{"compound": "K2BaCd2Te4", "space_group": "P-1, triclinic", "system": "point defect Hg_Cd, 1 out of 6", "method": "PET-OMat-S+D3(BJ) (machine-learned potential)", "substitutional energy [eV]": 0.50}
{"compound": "Co4PtNiAl2", "space_group": "C2/m, monoclinic", "system": "point defect Sn_Al, 1 out of 8", "method": "PBEsol", "substitutional energy [eV]": 1.21}
{"compound": "Ru2O5", "space_group": "C2/c", "system": "Cl substituting for O (site 3 of 3), 1 in 20", "method": "MACE-MPA-0 (machine-learned potential)", "substitutional energy [eV]": 1.38}
{"compound": "YB4", "space_group": "P4/mbm, tetragonal", "system": "point defect Bi_Y, 1 out of 8", "method": "PBEsol", "substitutional energy [eV]": 5.44}
{"compound": "MgYCu2", "space_group": "Fm-3m, cubic", "system": "point defect La_Y, 1 out of 8", "method": "HSE06", "substitutional energy [eV]": 0.16}
{"compound": "AgAuS", "space_group": "P21/m", "system": "As substituting for S, 1 in 12", "method": "HSE06+D3(BJ)", "remark": "doubtful: it includes the strain energy of another functional's geometry", "substitutional energy [eV]": 1.48}
{"compound": "Ti2B3", "space_group": "C2/c, monoclinic", "system": "point defect C_B (site 3 of 3), 1 out of 30", "method": "PET-OMat-S (machine-learned potential)", "substitutional energy [eV]": 0.63}
{"compound": "Al3As2Sb", "space_group": "Pmn21, orthorhombic", "system": "point defect Si_Al (next to 4 As), 1 out of 12", "method": "HSE06", "remark": "doubtful", "substitutional energy [eV]": 2.26}
{"compound": "Cd3Ga2HfO8", "space_group": "P1, triclinic", "system": "point defect Cu_Cd (site 3 of 3), 1 out of 6", "method": "r²SCAN", "substitutional energy [eV]": 1.32}
{"compound": "PbZrO3", "space_group": "Imma, orthorhombic", "system": "point defect Au_Pb, 1 out of 8", "method": "HSE06", "remark": "doubtful: it includes the strain energy of another functional's geometry", "substitutional energy [eV]": 4.67}
{"compound": "Cu3SbSe4", "space_group": "P-43m", "system": "I substituting for Se, 1 in 16", "method": "PBEsol", "substitutional energy [eV]": 0.16}
{"compound": "Y2Pt4InGe3", "space_group": "C222, orthorhombic", "system": "point defect Ga_Ge (8-fold site), 1 out of 9", "method": "r²SCAN", "substitutional energy [eV]": -0.38}
{"compound": "wurtz-stannite Ag2CdGeS4", "system": "point defect Se_S (site 2 of 3), 1 out of 16", "method": "LDA", "remark": "doubtful: it includes the strain energy of another functional's geometry", "substitutional energy [eV]": 0.43}
{"compound": "CaY3", "space_group": "P63/mmc, hexagonal", "system": "point defect Ba_Ca, 1 out of 6", "method": "r²SCAN+SOC", "remark": "doubtful: it includes the strain energy of another functional's geometry", "substitutional energy [eV]": 0.39}
{"compound": "Ti2Pd9Ge", "space_group": "P4/mmm", "system": "Zn substituting for Pd (site 3 of 4), 1 in 36", "method": "r²SCAN", "substitutional energy [eV]": 0.20}
{"compound": "Sc2Ti2N3", "space_group": "P-1", "system": "S substituting for N (next to 3 Sc and 3 Ti), 1 in 15", "method": "GAM", "remark": "doubtful: it includes the strain energy of another functional's geometry", "substitutional energy [eV]": 1.43}
{"compound": "dolomite-type BaB2SnO6", "system": "point defect Nb_Sn, 1 out of 4", "method": "r²SCAN", "substitutional energy [eV]": -2.35}
{"compound": "MoN", "space_group": "P3m1", "system": "Br substituting for N, 1 in 18", "method": "WC", "remark": "doubtful: it includes the strain energy of another functional's geometry", "substitutional energy [eV]": 6.29}
{"compound": "wolframite-type ScTaO4", "system": "point defect Lu_Ta, 1 out of 4", "method": "PBEsol", "substitutional energy [eV]": 4.13}
{"compound": "HfTi2N3", "space_group": "P4/nmm, tetragonal", "system": "point defect C_N (next to 6 Ti), 1 out of 24", "method": "r²SCAN", "substitutional energy [eV]": 1.44}
{"compound": "ScRhAu2", "space_group": "P4/mmm, tetragonal", "system": "point defect Hf_Sc, 1 out of 8", "method": "r²SCAN+SOC", "remark": "doubtful: it includes the strain energy of another functional's geometry", "substitutional energy [eV]": 0.68}
{"compound": "SnS2", "space_group": "R-3m, rhombohedral", "system": "point defect Mg_Sn (site 1 of 2), 1 out of 12", "method": "r²SCAN", "remark": "doubtful: it includes the strain energy of another functional's geometry", "substitutional energy [eV]": 0.94}
{"compound": "Ni3Zn4", "space_group": "P63/m", "system": "Au substituting for Zn (next to 9 Ni and 3 Zn), 1 in 16", "method": "r²SCAN+SOC", "remark": "doubtful: it includes the strain energy of another functional's geometry", "substitutional energy [eV]": 0.52}
{"compound": "RbAu3Si", "space_group": "R3, rhombohedral", "system": "point defect Pb_Si, 1 out of 7", "method": "r²SCAN", "substitutional energy [eV]": 0.65}